Computed values

Q: What does MACE-MPA-0 (machine-learned potential) give for In3B2SbAs4 [Imm2]?
A: The ΔHf is 0.14 eV per atom.

Q: What does PBEsol give for Cd2Sn2ZnSe5 [R3m] (at 1.5 GPa)?
A: The atomic volume is 22.5 Å³/atom.

Q: What does r²SCAN give for Pb4ZnSe2Te3 [I4mm, no. 107]?
A: The ΔHf is -0.46 eV per atom.

Q: What does v2-sregTM give for CrPt3 intermetallic [P63/mmc, no. 194] (with the lattice vectors of CrCo3)?
A: The DOS within ~0.2 eV of EF is 1.111 states/eV per atom.

Q: What does r²SCAN give for W2Ta3Ni intermetallic [P4/mmm, no. 123]?
A: The ρ is 16.76 g/cm3, the average nearest-neighbor distance ⟨dNN⟩ is 2.719 angstrom, the a is 3.248 angstrom, the cell length c is 9.100 angstrom and the ⟨dNN⟩ (Ta site, 12-fold coordination) is 2.941 angstrom.

Q: What does LDA give for AuPt5 [C2/m] (at 16 GPa)?
A: The DOS within ~0.2 eV of EF is 1.425 states/eV per atom.

Task: estimate the EAM (force field) result for TiW2Al5 intermetallic [P4/mmm, no. 123] (uniaxial strain ε = +1% along [110]).
Answer: E(ε) − E(0) 0.545 meV atom⁻¹ and uniaxial tensile stress (negative in compression) 0.970 GPa

Task: estimate the TPSS result for LaInSeTe [R3m, no. 160].
Answer: atomic volume 34.5 Å³/atom

Task: estimate the PBEsol result for Rb2LaBiS4 [P2/m] (at 1 GPa).
Answer: calculated minimum direct band gap 2.198 eV

Task: estimate the PBEsol result for Nb2MoPt [P4/mmm].
Answer: atomic volume 16.4 Å³/atom

Task: estimate the HSE06 result for LaScCu2Ni2 intermetallic [P-3m1, no. 164] (remark: doubtful: it includes the strain energy of another functional's geometry).
Answer: ΔHf -0.27 eV per atom

Q: What does PBEsol give for CoCu7 intermetallic [Fm-3m, no. 225] (remark: not the ground state)?
A: The DOS within ~0.2 eV of EF is 0.695 states/eV per atom, the spin polarization near EF is -49.37 %, the modulus of rigidity (Hill average) is 62.93 GPa, the VRH Young's modulus is 168.3 GPa, the second-order elastic constant C11 is 215.2 GPa and the second-order elastic constant C12 is 151.1 GPa.

Q: What does PBEsol give for MnPd2PtNi4 intermetallic [P4/mmm, no. 123]?
A: The second-order elastic constant C11 is 282.0 GPa, the second-order elastic constant C12 is 166.8 GPa, the second-order elastic constant C13 is 165.7 GPa, the second-order elastic constant C33 is 256.2 GPa, the second-order elastic constant C44 is 122.8 GPa and the Voigt-Reuss-Hill Poisson ratio ν_VRH is 0.310.

Q: What does r2SCAN+rVV10 give for IrAg7 intermetallic [Fm-3m, no. 225] (pressurized to 9 GPa)?
A: The calculated band-gap energy is 0.00 eV.

Q: What does PBEsol+SOC give for VPd3 [P63/mmc]?
A: The DOS within ~0.2 eV of EF is 0.921 states/eV per atom, the largest single-site spin moment (m_max) is 1.177 Bohr magnetons and the maximum absolute m_orb over all atomic sites is 0.005 Bohr magnetons.

Q: What does DD-RSH-CAM give for Cs2AuBi [Cmcm] (+3% biaxial strain in the (001) plane, other dimensions held)?
A: The calculated minimum direct band gap is 1.268 eV.

Task: estimate the r²SCAN result for ordered Cd0.625Hg0.375S [P3m1, no. 156].
Answer: atomic volume 25.7 Å³/atom

Q: What does MACE-MPA-0 (machine-learned potential) give for Rh4PdNi intermetallic [Amm2, no. 38]?
A: The ΔHf is 0.07 eV per atom.

Q: What does PBEsol give for Rb2Sc2Bi2S [I4/mmm]?
A: The ΔHf is -1.01 eV per atom.

Task: estimate the r2SCAN+D3(BJ) result for hexachlorobenzene (C6Cl6).
Answer: atomic volume 18.3 Å³/atom

Task: estimate the HSE06 result for ordered Ba0.5Ca0.5NiSi [P4mm, no. 99].
Answer: DOS within ~0.2 eV of EF 0.464 states/eV per atom

Task: estimate the r2SCAN+SOC result for lithium titanium zirconium oxide (LiTiZr2O6) [I4/m, no. 87].
Answer: DOS within ~0.2 eV of EF 0.283 states/eV per atom

Task: estimate the EAM (force field) result for Pt10FeNi intermetallic [P2/m, no. 10] (remark: not the ground state).
Answer: lowest q = 0 optical phonon frequency ν_opt (minus sign if imaginary) -47.63 cm-1

Q: What does AK13 give for C8H5NiS5 [P21] (at 3 GPa)?
A: The largest single-site spin moment (m_max) is 0.435 Bohr magnetons.

Q: What does HSE06 give for cesium rubidium silver fluoride (Cs2RbAgF6) [Fm-3m, no. 225] (with the lattice vectors of Cs2RbCuF6) (remark: doubtful: a missing or small moment may come from starting with too little spin, or none)?
A: The calculated band-gap energy is 0.00 eV.

Task: estimate the PBEsol result for BaPb4S5 [Immm].
Answer: atomic volume 26.9 Å³/atom

Task: estimate the r2SCAN+rVV10 result for PdTeO3 [P21/m, no. 11] ((001) in-plane biaxial strain of +2%).
Answer: median optical transition energy E_med 5.358 eV, E(ε) − E(0) 1.320 meV atom⁻¹ and mean in-plane normal stress in the tension-positive convention 0.859 GPa

Q: What does r²SCAN give for yttrium manganese lead silicide (YMn2PbSi) [I4mm, no. 107] (with the lattice vectors of YMn2GeSi)?
A: The DOS within ~0.2 eV of EF is 0.506 states/eV per atom, the spin polarization near EF is -39.38 % and the largest single-site spin moment (m_max) is 2.376 Bohr magnetons.

Task: estimate the rMS-RPBEl result for W5Rh [P4/mmm] (on the lattice of Cr5Rh).
Answer: DOS within ~0.2 eV of EF 0.676 states/eV per atom

Task: estimate the PBEsol result for Pb3SnSeTe2S [C2, no. 5] (remark: doubtful: the cells may differ in a second way, such as a distortion that only some of them made, so their differences needn't come from the stated change).
Answer: energy measured from that of the Pmm2 ordering with an unlike-pair fraction of 46% -0.346 meV atom⁻¹

Q: What does HSEsol give for Ga4Al2PSb5 [P3m1, no. 156] (uniaxial strain ε = +1.5% along [1-100])?
A: The calculated band-gap energy is 0.29 eV.

Q: What does PBEsol give for Co6PdFe intermetallic [Pmm2, no. 25]?
A: The ρ is 9.655 g/cm3, the average nearest-neighbor distance ⟨dNN⟩ is 2.439 angstrom, the a is 2.524 angstrom, the cell length b is 8.093 angstrom, the cell length c is 4.343 angstrom and the ⟨dNN⟩ (Fe site, 12-fold coordination) is 2.530 angstrom.